- PtAg3 (Pm-3m), Mo on the Pt site (Mo_Pt), 11.1% Mo-doped: r²SCAN density of states within about 0.4 eV of the Fermi level 0.304 states/eV per atom, spin polarisation near the Fermi level -1.34 %, net spin moment of the cell 4.493 μB, largest spin moment on one atom 3.300 μB
- KNCO (11-20) (R3m), slab thickness = 6.2 Å: r²SCAN calculated band gap 4.7 eV
- TaMoFe4 (F-43m), Mn on the Mo site (Mn_Mo), 1 of 4 replaced: mBEEF density of states within about 0.4 eV of the Fermi level 0.831 states/eV per atom, spin polarisation near the Fermi level 6.49 %, net spin moment of the cell 40.5 μB, largest spin moment on one atom 3.753 μB
- Ti6In2N, (111)-oriented slab, film thickness ~10 Å, plane indexed on the ordered lattice, Fe replacing the outermost In atoms: LDA (remark: doubtful) work function 4.5 eV
- CuZr2Sb3 (P-4m2), Ge on the Sb site (Ge_Sb) (8-fold site), 1 of 12 replaced: LDA density of states within about 0.4 eV of the Fermi level 0.559 states/eV per atom
- Ba2AgZn3In4 (C222), Al on the In site (Al_In) (site 2 of 3), 1 of 12 replaced: GGA-PBEsol substitution energy 0.3 eV
- La3NbO7 (Cmcm), Ce substituting for La (4-fold site), 1 in 12: GGA-PBEsol lattice constant a 11.09 Å, lattice constant b 7.506 Å, lattice constant c 7.715 Å, mean distance from the doped site to its 4 nearest neighbours 2.344 Å, change in volume per atom -0.206 %
- Fe2Pd8Au (C2/m): EAM (force field) bulk modulus 189 GPa
- ZrTeS4, freestanding sheet: HSE06 calculated widest gap near the Fermi level 1.828 eV, calculated gap between filled and empty levels 1.828 eV
- TaW2MoP4 (11-20) (P-6m2), slab thickness = 6.5 Å: HSE06 work function 4.5 eV
- Ba4SSe3 (R-3m): HSE06 calculated smallest direct gap 3.077 eV
- YClBr2 (C2/m), sheet, 5 layers: LDA electron affinity 4.0 eV
- Ru2Cl5I (Amm2), neutral Xe in an interstitial position (Xe_i), 32-atom supercell, elemental reference states: rVV10 formation energy 2.7 eV
- RbSrCl3 (Pnma): SOGGA (remark: doubtful: it includes the strain energy of another functional's geometry) formation energy -2.3 eV/atom
- Mg6AuBi2 (P-62m), neutral Mg antisite on the Bi site (Mg_Bi), 27-atom supercell, elemental reference states: LDA (remark: doubtful: it includes the strain energy of another functional's geometry) formation energy 1.6 eV
- Sc2In3 (P4/m): SevenNet-0 (machine-learned potential) bulk modulus 66 GPa